formula	space group	theory	remark	result
Mg4TeO3	P63mc	r2SCAN meta-GGA	-	harmonic mean of the directional hole effective masses 1.025 m_0; highest zone-center phonon frequency of the computed cell 534.3 cm-1
cubic AuBa<sub>2</sub>O<sub>6</sub>Y	Fm-3m	HSE06 hybrid DFT	doubtful	harmonic mean of the directional hole effective masses 1.379 m_0
CdZn4Se4Te	Cm	DFT-LDA	-	harmonic mean of the directional hole effective masses 0.186 m_0
monoclinic Pb<sub>5</sub>Se<sub>4</sub>Te	C2/m	DFT (PBEsol)	doubtful: the gap is so narrow that the bands may be inverted	harmonic mean of the directional hole effective masses 0.100 m_0
monoclinic Au<sub>2</sub>GeHgS<sub>2</sub>Te<sub>2</sub>	C2	optB88-vdW	doubtful	harmonic mean of the directional hole effective masses 0.828 m_0
orthorhombic Al<sub>3</sub>InSb<sub>5</sub>Sc	Imm2	DFT (PBEsol)	-	harmonic mean of the directional hole effective masses 0.386 m_0; G<sub>VRH</sub> 8.97 GPa; Hill-averaged Young's modulus 25.37 GPa; Hill-averaged Poisson ratio 0.414; longitudinal wave velocity of the polycrystalline aggregate 3.688 km/s
trigonal HgMgTe<sub>2</sub>	P3m1	MN15-L	-	harmonic mean of the directional hole effective masses 0.163 m_0
monoclinic Cd<sub>2</sub>PbSeSnTe<sub>3</sub>	Pm	DFT (PBEsol)	-	harmonic mean of the directional hole effective masses 0.661 m_0; G<sub>VRH</sub> 12.22 GPa; Hill-averaged Young's modulus 32.88 GPa; highest zone-center phonon frequency of the computed cell 165.8 cm-1; enthalpy of mixing ΔH<sub>mix</sub> from the Pm end members Pb<sub>2</sub>Cd<sub>2</sub>SeTe<sub>3</sub> and Sn<sub>2</sub>Cd<sub>2</sub>SeTe<sub>3</sub> -1.938 meV atom⁻¹; Hill-averaged Poisson ratio 0.346
monoclinic BaNbO<sub>6</sub>ScSr	Cm	DFT (PBEsol)	doubtful	harmonic mean of the directional hole effective masses 1.994 m_0
monoclinic Cd<sub>3</sub>MgS<sub>2</sub>SeTe	Cm	DFT-LDA	-	harmonic mean of the directional hole effective masses 0.263 m_0; enthalpy of mixing ΔH<sub>mix</sub> from the Fmm2 end members MgCd<sub>3</sub>S<sub>2</sub>Se<sub>2</sub> and MgCd<sub>3</sub>S<sub>2</sub>Te<sub>2</sub> 1.057 meV atom⁻¹
tetragonal GaLi<sub>2</sub>ScSe<sub>4</sub>	I-4	DFT (PBEsol)	doubtful	harmonic mean of the directional hole effective masses 1.272 m_0
monoclinic Pt<sub>3</sub>S<sub>8</sub>Sn	C2/m	r2SCAN+D3(BJ)-ATM	doubtful	harmonic mean of the directional hole effective masses 0.991 m_0
Mg2BrI3	Pm	HLE17	doubtful	harmonic mean of the directional hole effective masses 0.895 m_0
orthorhombic CsCu<sub>2</sub>F<sub>3</sub>	Immm	r2SCAN meta-GGA	-	harmonic mean of the directional hole effective masses 3.123 m_0
Cs2SrMnI2Br4	I4/mmm	r2SCAN meta-GGA	-	harmonic mean of the directional hole effective masses 0.897 m_0; highest zone-center phonon frequency of the computed cell 162.8 cm-1; largest local spin magnetic moment μ<sub>spin</sub> 4.601 μ_B
rhombohedral IKO<sub>6</sub>Sr<sub>2</sub>	R-3	DFT (PBEsol)	-	harmonic mean of the directional hole effective masses 2.514 m_0; G<sub>VRH</sub> 24.77 GPa; Hill-averaged Young's modulus 65.30 GPa; elastic modulus C<sub>11</sub> 120.0 GPa; elastic modulus C<sub>12</sub> 48.21 GPa
hexagonal AsClTe	P6<sub>3</sub>mc	rVV10	-	harmonic mean of the directional hole effective masses 0.607 m_0; G<sub>VRH</sub> 18.40 GPa; Hill-averaged Young's modulus 46.75 GPa; elastic modulus C<sub>11</sub> 70.33 GPa; elastic modulus C<sub>12</sub> 24.56 GPa
orthorhombic AsB<sub>4</sub>PSb<sub>2</sub>	Amm2	r2SCAN meta-GGA	-	harmonic mean of the directional hole effective masses 0.220 m_0
monoclinic K<sub>3</sub>Sc<sub>3</sub>SeTe<sub>5</sub>	Cm	r2SCAN meta-GGA	-	harmonic mean of the directional hole effective masses 0.337 m_0; highest zone-center phonon frequency of the computed cell 245.8 cm-1; enthalpy of mixing ΔH<sub>mix</sub> from the R-3m end members KScSe<sub>2</sub> and KScTe<sub>2</sub> 9.343 meV atom⁻¹
Sn2Ge2STe3	R3m	DFT (PBEsol)	doubtful: the gap is so narrow that the bands may be inverted	harmonic mean of the directional hole effective masses 0.120 m_0
tetragonal Cs<sub>4</sub>CuO<sub>2</sub>RbTe	P4/mmm	mBEEF	doubtful	harmonic mean of the directional hole effective masses 2.535 m_0
Pb3SiO6	R-3	TASK	doubtful	harmonic mean of the directional hole effective masses 0.965 m_0
monoclinic AgAlCdTe<sub>3</sub>	Cm	r2SCAN meta-GGA	doubtful	harmonic mean of the directional hole effective masses 0.641 m_0
tetragonal AuInS<sub>2</sub>	P4<sub>2</sub>/m	DFT (PBEsol)	-	harmonic mean of the directional hole effective masses 0.919 m_0; G<sub>VRH</sub> 5.22 GPa; Hill-averaged Young's modulus 13.17 GPa; elastic modulus C<sub>11</sub> 10.29 GPa; elastic modulus C<sub>12</sub> 3.08 GPa